First-principles data

α-trisilicon tetranitride [P31c], Si vacancy, 6c lattice site at (0.08, 0.51, 0) in reduced coordinates by HSE (remark: further charges may be stable) => transition level above valence band (-1/-2) 2.09 eV, transition level below conduction band (-1/-2) 4.05 eV, transition level above valence band (-2/-3) 3.83 eV, transition level below conduction band (-2/-3) 2.31 eV, transition level above valence band (-3/-4) 3.88 eV, transition level below conduction band (-3/-4) 2.25 eV
Ga2Sc7Te2 [Imm2], neutral Ga vacancy, Ga-rich conditions by r²SCAN => unrelaxed formation energy 3.06 eV, change of net moment 0.6 μB